Simulation summary

Q: What does r2SCAN+rVV10//rev-vdW-DF2 give for the reaction (Cp)* → cyclo[CCHCHCHCH]* + H* on Rh(111) precovered with 9.9 O per nm² (supercell area of 1.01 nm²) (remark: not checked against measurements; the layer rearranges into a higher form than its reference, and a lower one may exist; the search may have missed a lower arrangement of the layer; the slab's lower magnetic state isn't used)?
A: The reaction energy (each species adsorbed separately) is 1.32 eV.

Task: estimate the RPBE//rev-vdW-DF2 result for the reaction Mo(NH3)(CO)3* → Mo(NH3)(CO)2* + CO* on Mo/N-terminated β-Mo2N(001) (remark: this method puts whole depositions too far uphill; the surface itself rearranges).
Answer: reaction energy (each species adsorbed separately) -0.55 eV

Task: estimate the RPBE//rev-vdW-DF2 result for Cl atom transfer from adsorbed SiCl2N(CH3)2 to the Si-terminated Mo3Si(110) surface, leaving SiClN(CH3)2* (remark: not checked against measurements).
Answer: reaction energy (each species adsorbed separately) 0.02 eV

Task: estimate the optB88-vdW//r2SCAN+rVV10 result for the reaction HfI4 → HfI3* + I* at a full inhibitor layer of (dimethylamino)trimethylsilane (bound by SiMe3(NMe2) → SiC5H14N* + ½ H2; 1.9 per nm²) on clean (0001) facet of Ru (surface cell area 1.57 nm²) (remark: not checked against measurements; other bonds change too; the inhibitors move aside, over an unknown barrier).
Answer: reaction energy (from the separated reactants to the adsorbed products) -2.93 eV

Q: What does rev-vdW-DF2//r2SCAN+rVV10 give for the reaction Ru(chd)(CO)3 → Ru(chd)(CO)2* + CO* (Ru(chd)(CO)3 = tricarbonyl(1,3-cyclohexadiene)ruthenium) on bare Pt(111) (1.07 nm² cell) (remark: not checked against measurements; its electronic state is in doubt)?
A: The reaction energy (from the separated reactants to the adsorbed products, with the surface annealed) is -3.60 eV.

Task: estimate the r2SCAN+rVV10 result for the reaction O-H* + MoCl5 → O-MoCl4* + HCl at a full inhibitor layer of phenylphosphonic acid (bound by PhPO3H2 + OH* → PC6H6O3* + H2O; 3.4 per nm²), less one molecule per cell, on amorphous SiO2 surface bearing 4.1 OH groups per nm² (surface cell area 1.45 nm²) (remark: not checked against measurements; one patch of a glass that a learned potential made; the slab has a lower form).
Answer: reaction energy (from the separated reactants to the separated products) 0.06 eV

Q: What does rev-vdW-DF2 give for the reaction Al(C2H5)2(hfac)* → Al(C2H5)(hfac)* + C2H5* on Al-terminated θ-CuAl2(001) (hfac: hexafluoroacetylacetonate) (remark: this method puts whole depositions too far uphill)?
A: The reaction energy (each species adsorbed separately) is -0.33 eV.

Q: What does RPBE//rev-vdW-DF2 give for the reaction CH2C(O)CHCO* + O* → CHC(O)CHCO* + OH* on Co(0001) (remark: not checked against measurements)?
A: The reaction energy (each species adsorbed separately) is 0.67 eV.

Q: What does r2SCAN+rVV10//rev-vdW-DF2 give for the reaction CH2C* → CH2* + C* on Si-terminated HfSi(210) (axes b < c < a) (remark: not checked against measurements; the surface itself rearranges)?
A: The reaction energy (each species adsorbed separately) is 0.85 eV.

Q: What does r2SCAN+rVV10 give for the reaction SiH3(nBu) → C4H11Si* + H* (by C-H scission; SiH3(nBu) = butylsilane) on clean (111) facet of Cu (surface cell area 0.88 nm²) (remark: not checked against measurements)?
A: The reaction energy (from the separated reactants to the adsorbed products, with the surface annealed) is -0.41 eV.

Q: What does optB88-vdW//rev-vdW-DF2 give for *CH3F → *CH3 + *F on t-WSi2(112) (tetragonal phase, Si-terminated) (remark: not checked against measurements)?
A: The reaction energy (each species adsorbed separately) is -3.11 eV.

Task: estimate the optB88-vdW//r2SCAN+rVV10 result for the reaction [C6H4N3]* + Hf(NMe2)4 → NMe2* + [C6H4N3]Hf(NMe2)3 (Hf(NMe2)4 = tetrakis(dimethylamido)hafnium) at a full inhibitor layer of benzotriazole (bound by benzotriazole + NH2* → C6H4N3* + NH3; 3.4 per nm²), less one molecule per cell, on amorphous Si3N4 with 4.3 NH2 and 4.3 NH per nm² (1.16 nm² cell) (remark: not checked against measurements; its edge-sharing tetrahedra may be unusually reactive; one patch of a glass that a learned potential made; the slab has a lower form).
Answer: reaction energy (from the separated reactants to the adsorbed products) -1.86 eV and reaction energy (from the separated reactants to the separated products) -0.66 eV

Task: estimate the RPBE//rev-vdW-DF2 result for MoCl5* + B* → MoCl4* + BCl* on Mo(111) (remark: this method puts whole depositions too far uphill).
Answer: reaction energy (each species adsorbed separately) 0.03 eV

Q: What does ωB97M-V//r2SCAN+rVV10 give for the reaction H* + H* → H2(g) (recombinative desorption; both atoms leave one Ge atom) with both atoms from the first of two neighbouring top atoms that aren't dimerised (GeH-H and SnH-H) on H-covered Ge(001)-2×1 (2.56 nm² supercell) (remark: not checked against measurements)?
A: The reaction energy (to the separated products) is 0.91 eV and the reaction energy (to the adsorbed products, before desorption) is 1.08 eV.

Q: What does r2SCAN+rVV10 give for the reaction Si-N + HF → Si-F + H-N of one molecule with one Si-N bond in Si2N2O glass (one representative bond, d(Si–N) = 1.75 Å, forming ∠Si–N–Si = 109° and 121°, attacked Si bound to 4 N, leaving N to 3 Si) (remark: this method missed its lab check on reaction energies; a learned potential made the glass; the attacked bond doesn't fully break)?
A: The reaction energy (from the free gas and the empty glass, negative if favourable) is 0.14 eV.

Task: estimate the RPBE//rev-vdW-DF2 result for Ta(CH3)* → Ta* + CH3* on the Al-terminated (110) surface of Al3Ta (remark: this method puts whole depositions too far uphill).
Answer: reaction energy (each species adsorbed separately) 0.42 eV

Q: What does r2SCAN+rVV10 give for the etch step (*Si)GeF3 + F(g) → *Si• + GeF4(g) (F• breaking the last Ge-Si back bond, from the Ge side; once the site has reacted with 2 F2) on Si0.5Ge0.5(100) 2×1 with a single F bonded to each dimer atom (site with one Ge atom initially bonded to three F (1.70, 1.74, 1.75 Å) and one Si (2.38 Å), 1.22 nm² surface cell) (remark: not checked against measurements; one random arrangement of the alloy)?
A: The reaction energy (from the separated reactants to the separated products) is -2.74 eV.

Task: estimate the rev-vdW-DF2//r2SCAN+rVV10 result for the reaction SiMe2Cl2 → SiMe2Cl* + Cl* (SiMe2Cl2 = dichlorodimethylsilane) on amorphous Al2O3 surface bearing 7.2 OH groups per nm² (surface cell area 1.11 nm²) (remark: not checked against measurements; a product has no bond to the surface, and might desorb; one patch of a glass that a learned potential made; the slab has a lower form).
Answer: reaction energy (from the separated reactants to the adsorbed products, with the surface annealed) -1.21 eV

Q: What does RPBE//rev-vdW-DF2 give for the reaction SiClCH2CHCH2* → CH2CHCH2* + SiCl* on Co/Si-terminated CoSi(100) (remark: not checked against measurements)?
A: The reaction energy (each species adsorbed separately) is 0.26 eV.

Task: estimate the RPBE//rev-vdW-DF2 result for the surface reaction SiBr2N(CH3)2* → N(CH3)2* + SiBr2* on the Si termination of TiSi(210) indexed with b < c < a (remark: not checked against measurements).
Answer: reaction energy (each species adsorbed separately) 0.42 eV

Q: What does rev-vdW-DF2 give for the surface reaction SiHF* → SiH* + F* on the Si-terminated PtSi(011) surface (axes b < a < c) (remark: not checked against measurements)?
A: The reaction energy (each species adsorbed separately) is -0.38 eV.

Q: What does HSE06-D3(BJ)//r2SCAN+rVV10 with a ωB97M-V cluster correction give for the reaction F* + H* → HF(g) (recombinative desorption) at the two atoms of one dimer (Si-F and Si-H) on otherwise H-passivated Si(001)-(2 × 1) surface (cell area 2.36 nm²) (remark: not checked against measurements)?
A: The reaction energy (to the separated products) is 3.26 eV, the reaction energy (to the adsorbed products, before desorption) is 3.00 eV and the desorption energy of the gaseous product is 0.26 eV.

Q: What does RPBE//r2SCAN+rVV10 give for the etch step Cl2(g) → Cl (on 1 O) + Cl (on 3 Y) (Cl2 breaking its Cl-Cl bond) on bare bixbyite Y2O3(111) (1.94 nm² cell) (remark: not checked against measurements)?
A: The reaction energy (from the separated reactants to the product) is -1.45 eV.

Task: estimate the optB88-vdW//rev-vdW-DF2 result for decomposition of adsorbed Co(CH3)Cl to adsorbed CoCl and adsorbed CH3 on Al/Co-terminated CoAl(110) (remark: this method puts whole depositions too far uphill; the program warned about an electronic state).
Answer: reaction energy (each species adsorbed separately) -0.49 eV